Computed values

Compound; Symmetry; observed; Method; Remark; Formation energy [eV/atom]
HfZrMoN3; P-6m2; -; HSE06; doubtful: it includes the strain energy of another functional's geometry; -1.11
Rb2Li2SSe; P4mm; -; BLYP; -; -1.42
Ag3VSSe3; R3m; -; PBEsol; -; -0.32
Zn3CdGa2P2N8; P1; -; r2SCAN+SOC; -; -0.50
TiTa2VC2; Pm; -; rev-vdW-DF2; doubtful: it includes the strain energy of another functional's geometry; -0.61
La2GaCu3O6; C2/m; -; r2SCAN; -; -2.11
CdHg2Zn2S5; R3m; -; AM05; doubtful: it includes the strain energy of another functional's geometry; -0.44
Al4N3As; R-3m; -; LDA; doubtful: it includes the strain energy of another functional's geometry; -0.98
Y3RhAl3Ge2; P-62m; -; PET-OMat-S (machine-learned potential); -; -0.89
Sn5C3Ge2; I-4m2; -; WC; -; 0.68
Sr3Si5; P-62m; -; HSE06; -; -0.37
Pb3MgPtTe5; R3m; -; BEEF-vdW; -; -0.36
CuTaN2; P4/mmm; -; r2SCAN; -; -0.41
MgSc2Se2Te2; P1; -; LDA; -; -1.10
SiSe2; I4/mcm; SiSe2 (phase not stated): formation enthalpy = -0.6136 eV/atom (single crystal, 298.15 K, fluorine combustion calorimetry); PET-OMat-S (machine-learned potential); doubtful: it includes the strain energy of another functional's geometry; -0.42
Ba2Ir2CoRhB4; C222; -; HSE06; -; -0.49
chalcopyrite AgGaS2; -; formation enthalpy = -302.8 kJ/mol, or -0.7846 eV/atom (298 K, EMF); HSE06; -; -0.64
LiInSnTe3Se; P1; -; WC; -; -0.42
MnScAlS2Se2; P1; -; BEEF-vdW; -; -1.12
Zn2AlNO2; Cmc21; -; SevenNet-l3i5 (machine-learned potential); -; -1.50
TiNbAl6; C2/m; -; AM05; -; -0.42
Ti2NbN3; I4/mmm; -; PBEsol; -; -1.70
CuAg; P-6m2; -; HSE06; -; 0.11
BaCdSn; Imm2; -; HSE06; doubtful: it includes the strain energy of another functional's geometry; -0.57